Simulation summary

At the AM05 level, Re substituting for Al in B2 RuAl (1 in 16) shows a DOS near EF (about ±0.4 eV) of 0.688 states/eV per atom.
According to DFT-PBEsol, N substituting for S in Y6CuSe3S2 (space group C2/m, monoclinic) (1 in 8) has a DOS near EF (about ±0.4 eV) of 0.422 states/eV per atom.
At the DFT-r2SCAN level, Al substituting for In in Ti3InS6 (space group R-3) (1 in 4) shows a DOS near EF (about ±0.4 eV) of 0.593 states/eV per atom.
At the DFT-PBEsol level, a neutral Al-site vacancy in MgYAu4Al2 (space group R-3m, rhombohedral) (32-atom cell) shows a DOS near EF (about ±0.4 eV) of 0.372 states/eV per atom.
According to vdW-DF2, Pd substituting for Pt (4-fold site) in Sr2MnPt3Si4 (space group C222, orthorhombic) (1 in 9) has a DOS near EF (about ±0.4 eV) of 0.565 states/eV per atom, a spin polarisation near the Fermi level of -6.72 %, a total spin moment ms of the cell of 7.93 Bohr magnetons and a max. atomic spin moment ms of 2.757 Bohr magnetons.
According to DFT-HSE06, neutral interstitial N in Ti2In2N (space group R-3m, rhombohedral) (35-atom cell) has a DOS near EF (about ±0.4 eV) of 0.340 states/eV per atom.
At the DFT-HSE06 level, a neutral P-site vacancy (site 3 of 5) in Mo8P5 (space group Pm, monoclinic) (26-atom cell) shows a DOS near EF (about ±0.4 eV) of 0.485 states/eV per atom.
At the DFT-PBEsol level, a neutral La-site vacancy (site 1 of 7) in La13Zn2 (space group P-1, triclinic) (30-atom cell) shows a DOS near EF (about ±0.4 eV) of 1.410 states/eV per atom.
At the DFT-HSE06 level, a neutral Zn-site vacancy (site 2 of 3) in ScAu4Zn3 (space group P4/mmm, tetragonal) (32-atom cell) shows a DOS near EF (about ±0.4 eV) of 0.279 states/eV per atom.
According to DFT-r2SCAN, BaRh2Si2 (space group P2_1/c, monoclinic) has a DOS near EF (about ±0.4 eV) of 0.310 states/eV per atom.
According to DFT (LDA), Ba3Mg4Au4 (space group Immm) has a DOS near EF (about ±0.4 eV) of 0.540 states/eV per atom.
At the DFT-r2SCAN level, a neutral Ni-site vacancy (site 2 of 4) in PtNi4CuAl6 (space group P4mm, tetragonal) (24-atom cell) shows a DOS near EF (about ±0.4 eV) of 0.342 states/eV per atom.
According to DFT-PBEsol, a neutral Al-on-Hf antisite in Hf2Zr2Al3 (space group Cmmm) (28-atom cell) has a DOS near EF (about ±0.4 eV) of 0.609 states/eV per atom.
According to AM05, Hf substituting for Zr in ZrGe (space group Pnma, orthorhombic) (1 in 16) (remark: doubtful: the average over energy may be far from the value at the Fermi level itself, and can even change the other way) has a DOS near EF (about ±0.4 eV) of 0.316 states/eV per atom.
At the r2SCAN+D3(BJ)-ATM level, Sr3MgY3S8 (space group R-3m) shows a DOS near EF (about ±0.4 eV) of 0.194 states/eV per atom.
At the DFT-PBEsol level, Hf substituting for Y in YWO4 (space group C2/c, monoclinic) (1 in 4) shows a DOS near EF (about ±0.4 eV) of 0.483 states/eV per atom.
According to HSEsol, a neutral Sc-site vacancy in ScRh3B4 (space group P6_3/m, hexagonal) (32-atom cell) has a DOS near EF (about ±0.4 eV) of 0.205 states/eV per atom.
At the DFT-PBEsol level, a neutral Sc-site vacancy in Sc2Co2Si (space group C2/m, monoclinic) (35-atom cell) shows a DOS near EF (about ±0.4 eV) of 0.906 states/eV per atom.
According to DFT-HSE06, Si substituting for As (12-fold site) in Ca2Mg5As3N2 (space group I4/mmm, tetragonal) (1 in 12) has a DOS near EF (about ±0.4 eV) of 0.302 states/eV per atom.
According to DFT-PBEsol, a neutral Rh vacancy (5-fold site) in Sr2Rh3PdGe4 (space group P-4m2) (30-atom cell) has a DOS near EF (about ±0.4 eV) of 0.596 states/eV per atom.
According to DFT-HSE06, a neutral Se-site vacancy (next to 4 Ni) in Ni5GaSe8 (space group I-4m2, tetragonal) (28-atom cell) has a DOS near EF (about ±0.4 eV) of 0.404 states/eV per atom.
According to MS-B86bl, Sb substituting for Ge in Sc4Ge2O (space group I4/mmm) (1 in 10) has a DOS near EF (about ±0.4 eV) of 0.737 states/eV per atom.
According to DFT-HSE06, neutral antisite Al on the Ti sublattice in Ti2MnFePt2Al2 (space group P-4m2, tetragonal) (32-atom cell) has a DOS near EF (about ±0.4 eV) of 0.229 states/eV per atom, a spin polarisation near the Fermi level of 2.86 %, a total spin moment ms of the cell of 3.18 Bohr magnetons and a max. atomic spin moment ms of 1.946 Bohr magnetons.
At the DFT-PBEsol level, a neutral Zr-site vacancy (14-fold site) in Zr5AgIn3 (space group P6_3/mcm, hexagonal) (36-atom cell) shows a DOS near EF (about ±0.4 eV) of 0.873 states/eV per atom.